DFT results

According to B3LYP-D4/C-PCM with no outer waters, aqueous [CeF3(H2O)5]⁺ (dodecahedral, singlet) has a shortest bond length from Ce to F of 2.102 Å, a longest bond length from Ce to F of 2.110 Å, a shortest bond length from Ce to water of 2.541 Å and a longest bond length from Ce to water of 2.573 Å.